Task: estimate the HSE06+D3(BJ) result for C38H22 in P21/c (at 1 GPa).
Answer: theoretical bandgap energy 1.83 eV

Q: What does SCAN+rVV10 give for orthorhombic C2N2Se in #64 (under an applied pressure of 8 GPa)?
A: The theoretical bandgap energy is 2.84 eV.

Q: What does HISS give for MgLuCu2 in Fm-3m?
A: The theoretical bandgap energy is 0.00 eV.

Q: What does EAM (force field) give for monoclinic AuAgPd8 in #10?
A: The lowest zone-center optical phonon frequency (negative if imaginary) is 45.06 cm^-1.